{"formula": "rhombohedral ordered Hf0.5Ti0.5Si", "sg": "R-3m, No. 166", "xc": "PBE", "remark": "doubtful: it includes the strain energy of another functional's geometry", "E_f [eV atom⁻¹]": -0.5}
{"formula": "rhombohedral PbMgSeTe", "sg": "R3m, No. 160", "xc": "rVV10", "E_f [eV atom⁻¹]": -0.7}
{"formula": "monoclinic MgFe3O2F6", "sg": "P21/c, No. 14", "xc": "PBE+U", "E_f [eV atom⁻¹]": -2.6}
{"formula": "trigonal Al5GaSb6", "sg": "P31m, No. 157", "xc": "PBEsol", "E_f [eV atom⁻¹]": -0.1}
{"formula": "RuCo3GeSi3", "sg": "R3", "xc": "PBEsol", "E_f [eV atom⁻¹]": -0.6}
{"formula": "cubic ordered LiMg0.5Cd0.5", "sg": "Fm-3m, No. 225", "xc": "PBEsol", "E_f [eV atom⁻¹]": -0.2}
{"formula": "tetragonal Cs2LiInBr6", "sg": "P4/mmm, No. 123", "xc": "MACE-MPA-0 (machine-learned potential)", "E_f [eV atom⁻¹]": -1.5}
{"formula": "tetragonal ordered K0.6Na0.4Br", "sg": "I4/mmm, No. 139", "xc": "PBE", "E_f [eV atom⁻¹]": -1.7}
{"formula": "MgRh6P4", "sg": "P-6m2", "xc": "MACE-MPA-0 (machine-learned potential)", "E_f [eV atom⁻¹]": -0.8}
{"formula": "AlB2-type VB2", "sg": "P6/mmm", "xc": "optB88-vdW", "remark": "doubtful: it includes the strain energy of another functional's geometry", "E_f [eV atom⁻¹]": -0.7, "measured": "formation enthalpy -48.7 kcal/mol, or -0.704 eV/atom (298 K)"}
{"formula": "Pb3Ge7", "sg": "Cm", "xc": "PET-MAD-S 1.6 (machine-learned potential)", "E_f [eV atom⁻¹]": 0.2}
{"formula": "monoclinic HfZr2GeO8", "sg": "Cm, No. 8", "xc": "WC", "E_f [eV atom⁻¹]": -3.0}
{"formula": "trigonal In8TeSSe6", "sg": "P3m1, No. 156", "xc": "rVV10", "E_f [eV atom⁻¹]": -0.5}
{"formula": "hexagonal Nb3C2", "sg": "P63/mmc, No. 194", "xc": "PBE", "E_f [eV atom⁻¹]": -0.4}
{"formula": "Fe7Pt8Pd", "sg": "Cmmm", "xc": "SevenNet-0 (machine-learned potential)", "E_f [eV atom⁻¹]": -0.2}
{"formula": "tetragonal Co2HfGa2", "sg": "I4/mmm, No. 139", "xc": "PBEsol", "E_f [eV atom⁻¹]": -0.3}
{"formula": "orthorhombic Al5B2P7", "sg": "Imm2, No. 44", "xc": "PET-OMat-S+D3(BJ) (machine-learned potential)", "E_f [eV atom⁻¹]": -0.4}
{"formula": "orthorhombic In5AlP6", "sg": "Immm, No. 71", "xc": "TPSS", "remark": "doubtful: it includes the strain energy of another functional's geometry", "E_f [eV atom⁻¹]": 0.2}
{"formula": "monoclinic Eu2BO3Br", "sg": "P21/c, No. 14", "xc": "PBE+U", "E_f [eV atom⁻¹]": -3.1}
{"formula": "TaHf5", "sg": "P-62m", "xc": "SevenNet-0 (machine-learned potential)", "remark": "doubtful: it relaxed to a cell whose proportions differ from the given one's by over 8%", "E_f [eV atom⁻¹]": 0.1}
{"formula": "trigonal MgCdZn2O4", "sg": "P3m1, No. 156", "xc": "PBEsol", "E_f [eV atom⁻¹]": -1.6}
{"formula": "BaSn", "sg": "Cmcm", "xc": "revPBE", "E_f [eV atom⁻¹]": -0.8}
{"formula": "tetragonal Sr3HfTiO7", "sg": "I4mm, No. 107", "xc": "SevenNet-l3i5 (machine-learned potential)", "E_f [eV atom⁻¹]": -3.2}
{"formula": "cubic Mg3Ru2", "sg": "P4132, No. 213", "xc": "SevenNet-l3i5 (machine-learned potential)", "E_f [eV atom⁻¹]": -0.1}
{"formula": "rhombohedral CsLuF4", "sg": "R-3m, No. 166", "xc": "PBE", "E_f [eV atom⁻¹]": -3.6}
{"formula": "orthorhombic Zr2TiSiO8", "sg": "Cmmm, No. 65", "xc": "r2SCAN", "remark": "doubtful: it includes the strain energy of another functional's geometry", "E_f [eV atom⁻¹]": -3.3}
{"formula": "corundum-type Ti2O3", "sg": "R-3c", "xc": "vdW-DF-C09", "remark": "doubtful: it includes the strain energy of another functional's geometry", "E_f [eV atom⁻¹]": -3.3, "measured": "formation enthalpy -1518 kJ/mol (298 K)"}
{"formula": "orthorhombic ordered Hf0.75Zr0.25Se2", "sg": "Amm2, No. 38", "xc": "PBE", "remark": "doubtful: it includes the strain energy of another functional's geometry", "E_f [eV atom⁻¹]": -1.1}
{"formula": "hexagonal RbIn3Se2", "sg": "P6/mmm, No. 191", "xc": "PET-OMAD-S (machine-learned potential)", "E_f [eV atom⁻¹]": -0.3}
{"formula": "orthorhombic CaPbZr2O6", "sg": "Pmm2, No. 25", "xc": "LDA", "E_f [eV atom⁻¹]": -3.2}
{"formula": "InGaAlP3", "sg": "C222", "xc": "r²SCAN+SOC", "remark": "doubtful: it includes the strain energy of another functional's geometry", "E_f [eV atom⁻¹]": -0.5}
{"formula": "LiAgCl2", "sg": "Pmn21", "xc": "PBE", "E_f [eV atom⁻¹]": -1.2}